DFT results

* atomic H adsorbed on Ru(0001) precovered with 1.9 cod per nm², 1.59 nm² cell, cod: 1,5-cyclooctadiene: r²SCAN+rVV10//rev-vdW-DF2 (remark: the same calculation in rev-vdW-DF2 missed its lab check on clean surfaces; the clean surface's cell may differ in width) ΔΔE_ads vs. clean surface (positive = weaker binding) 0.16 eV